Computed values

GGA-PBEsol predicts that 5-atom Cu cluster on α-cristobalite SiO₂(101) with 4.9 Cl per 100 Å² (most stable configuration found, no reaction with the surface) (remark: the same calculation in r2SCAN+rVV10 missed its lab check; rests on an intact structure that is metastable against reacting with the surface) has an E_detach (one atom to an isolated adatom) of 2.41 eV.
RPBE predicts that a 4-atom Ti cluster on bare TiC(100) (lowest form found, unreacted with the surface) (remark: the same calculation in r2SCAN+rVV10 missed its lab check; rests on an intact structure that is metastable against reacting with the surface; the program warned about an electronic state) has an E_detach (one atom to an isolated adatom) of 0.63 eV.
GGA-PBEsol gives Rh_5 on Ru(0001)-(2×2)-O (0.25 ML, hcp sites) (most stable configuration found, no reaction with the surface) (remark: the same calculation in r2SCAN+rVV10 missed its lab check; a larger cell may hold a lower, longer shape; rests on an intact structure that is metastable against reacting with the surface) an E_detach (one atom to an isolated adatom) of 1.16 eV.
GGA-PBEsol gives copper cluster (n = 6) on a bare GaAs(110) substrate (most stable configuration found, no reaction with the surface) (remark: the same calculation in r2SCAN+rVV10 missed its lab check; may include a change of the surface itself; an atom lies within the surface; a larger cell may hold a lower, longer shape; rests on an intact structure that is metastable against reacting with the surface) an E_detach (one atom to an isolated adatom) of 0.68 eV.